First-principles data

tetragonal EuCmV₂O₈ (I4̄m2, tetragonal) | DFT (r2SCAN) | hole mass (along c): 4.6 m_e
orthorhombic Rb₃CuSi₄ (Pmmn, orthorhombic) | DFT (r2SCAN) | hole mass (along c): 0.24 m_e | hole mass (along a): 2.5 m_e
orthorhombic RbK₂Tl₂Cl₅ (Immm, orthorhombic) | r2SCAN+rVV10 | hole mass (along b): 0.40 m_e | hole mass (along a): 1.9 m_e
rhombohedral Cu₃TaTe₃S (R3m, rhombohedral) | r2SCAN+rVV10 | hole mass (in the ab plane): 0.36 m_e | hole mass (along c): 0.77 m_e
monoclinic AgMg₂WO₆ (P2₁/c, monoclinic) | DFT (r2SCAN) | hole mass (along b): 2.8 m_e | hole mass (at 15° from a): 17 m_e | hole mass (at 15° from the normal to the ab plane): 26 m_e
orthorhombic K₂PO₂N (Cmcm, orthorhombic) | DFT (r2SCAN) | hole mass (along c): 0.36 m_e | hole mass (along b): 8.3 m_e | hole mass (along a): 36 m_e
trigonal Rb₃KMg₂H₈ (P3̄m1, trigonal) | DFT (r2SCAN) | hole mass (in the ab plane): 5.2 m_e | hole mass (along c): 2.0 m_e
monoclinic strontium nickel molybdate (Sr₂NiMoO₆) (P2₁/c, monoclinic) | r2SCAN+U | hole mass (at 16° from the normal to the ab plane): 2.3 m_e | hole mass (along b): 5.7 m_e | hole mass (at 16° from a): 6.3 m_e
tetragonal K₄Li₂TiGe₄O₁₃ (P4nc, tetragonal) | DFT (r2SCAN) | hole mass (in the ab plane): 6.8 m_e
monoclinic Na₃NbF₈ (C2/c, monoclinic) | DFT (r2SCAN) | hole mass (normal to the ab plane): 12 m_e | hole mass (along a): 36 m_e | hole mass (along b): 50 m_e
monoclinic C₆H₈N₂S₄ (P2₁/c, monoclinic) | r2SCAN+rVV10 | hole mass (along a): 2.1 m_e | hole mass (along b): 7.2 m_e | hole mass (normal to the ab plane): 17 m_e
triclinic C₁₅H₁₃ClO₄ (P1̄, triclinic) | r2SCAN+rVV10 | hole mass (at 6° from a): 10 m_e | hole mass (at 6° from [01−1]): 34 m_e | hole mass (at 22° from [011]): 47 m_e
monoclinic TlCu₂ICl₂ (P2₁/m, monoclinic) | r2SCAN+rVV10 | hole mass (at 17° from a): 3.0 m_e | hole mass (along b): 3.2 m_e | hole mass (at 17° from the normal to the ab plane): 6.6 m_e
orthorhombic Sr₂CeS₄ (Pbam, orthorhombic) | r2SCAN+rVV10 | hole mass (along b): 1.8 m_e | hole mass (along c): 3.1 m_e | hole mass (along a): 3.8 m_e
trigonal Mn₂PdO₆ (P3̄1m, trigonal) | r2SCAN+U+rVV10 | hole mass (in the ab plane): 1.7 m_e | hole mass (along c): 2.1 m_e
monoclinic K₄MnAs₂S₈ (P2/c, monoclinic) | r2SCAN+rVV10 | hole mass (at 24° from the normal to the bc plane): 23 m_e